DFT results

Within DFT-r2SCAN, Pt$_{2}$Sc$_{3}$Si$_{4}$ in C2/m, monoclinic (remark: metallic, and in good metals electrons carry most of the heat) is found to have a B/G of 2.07, a longitudinal elastic wave velocity (v$_{l}$) of 5.63 km s⁻¹, a transverse wave speed c$_{T}$ of 3.05 km s⁻¹, an average sound velocity of 3.41 km s⁻¹, a T$_{D}$ of 396 K and a minimum lattice thermal conductivity of 1.0 W/mK.

Hg$_{4}$Mg$_{2}$PuCe in R$\bar{3}$m, rhombohedral was studied in DFT-r2SCAN, where its mean atoms-in-molecules (AIM) basin volume for Ce equals 21.8 Å^3, its mean atoms-in-molecules (AIM) basin volume for Pu equals 22.4 Å^3, its mean atoms-in-molecules (AIM) basin volume for Mg equals 8.2 Å^3 and its mean atoms-in-molecules (AIM) basin volume for Hg equals 33.2 Å^3.

La2PtO4 in I4/mmm was studied in DFT-r2SCAN, where its EFG tensor eigenvalue V$_{zz}$ for La equals 3.02 ×10²¹ V/m², its quadrupole asymmetry parameter for lanthanum equals 0.00, its magnitude of the La quadrupole coupling constant equals 15.1 MHz and its highest-frequency La NQR line equals 3.23 MHz.

Al$_{8}$TiLa$_{3}$ in R3m, rhombohedral was studied in DFT-r2SCAN, where its mean Bader charge on lanthanum atoms equals 1.06 e, its mean Bader charge on titanium atoms equals 0.90 e and its mean Bader charge on aluminum atoms equals -0.51 e.

Zn$_{3}$Sr$_{2}$ in Cmcm, orthorhombic was studied in DFT-r2SCAN, where its ε$_{1}$ at 633 nm equals -12 and its imaginary part of the dielectric constant at a wavelength of 633 nm equals 8.9.

PbNaFr$_{2}$F$_{6}$ in Fm$\bar{3}$m, cubic was studied in DFT-r2SCAN, where its effective mass of electrons equals 3.10 mₑ.

BiMgCa$_{2}$N in P4/mmm, tetragonal was studied in DFT-r2SCAN, where its B$_{0}$ equals 64 GPa.

In$_{8}$RhHo$_{2}$ in P4/mmm, tetragonal was studied in DFT-r2SCAN, where its maximum ρλ over the transport axes equals 27.5 ×10⁻¹⁶ Ω m².